r²SCAN+rVV10 predicts that a film of ZnGa₂O₄(111) on FeAs₂(001), coincidence cell 2 has a separation work of 1.84 J m⁻², a shortest nearest-neighbour distance across the interface of 1.97 Å and an interface dipole barrier of -1.58 eV.